DFT results

As measured, K2Zr2O5 (Pnna) has a density of 4.08 g/cm³ (β, single crystal, X-ray density). We ran r2SCAN+rVV10 on orthorhombic K₂Zr₂O₅ (Pnna) and found that its theoretical density is 4.16 g/cm³, its E_hull (compound itself excluded from the hull) is 16 meV/atom and its cohesive energy (E_coh) is 6.23 eV atom⁻¹. We ran r²SCAN on orthorhombic La₃IrSi₂ (Pnma) and found that its total magnetic moment per atom is 0.00 Bohr magnetons per atom.